Calculated properties

compound & space group & theory & result \\
\hline
NH4K5Zn4Sn5S17 & I-4m2 & r2SCAN+rVV10 & S 3p orbital occupancy per atom 4.9; occupied S 3p band centre relative to the VBM -1.78 eV \\
Sn3Au2PdCa3 & P-62m & r²SCAN & Pd 4d orbital occupancy per atom 9.4; centre of gravity of the occupied Pd 4d states with respect to the Fermi energy -3.44 eV; Au 5d orbital occupancy per atom 9.8; centre of gravity of the occupied Au 5d states with respect to the Fermi energy -4.92 eV; Sn 5s orbital occupancy per atom 1.6; centre of gravity of the occupied Sn 5s states with respect to the Fermi energy -7.30 eV \\